Calculated properties

Compound, System, Method, Result
alpha-Al2O3, "complex of a substitutional calcium impurity at the aluminum site and a substitutional carbon impurity at the aluminum site (CaAl–CAl), charge -3, spin 1/2, about C1 symmetry, nucleus: Al with 6 O at 1.81 to 2.04 Å, 2.78 Å from the atom with the most spin", DFT-HSE06, e²qQ/h of ²⁷Al -3.31 MHz; asymmetry parameter η 0.77; Voronoi atomic spin population ρ 0.011 electrons; integrated s spin density inside the atomic PAW sphere 0.004 electrons; PAW-sphere p spin population of the atom 0.006 electrons; Nd↑ − Nd↓ in the atom's PAW sphere 0.002 electrons
w-AlN, "complex of a substitutional sulfur impurity at the nitrogen site and a substitutional gallium impurity at the aluminum site (SN–GaAl), charge 0, spin 1/2, about Cs symmetry, nucleus: Al with 4 N at 1.86 to 1.91 Å, 3.31 Å from the atom with the most spin", DD-PBE0 on HSE06 geometries, e²qQ/h of ²⁷Al -3.09 MHz; Voronoi atomic spin population ρ 0.012 electrons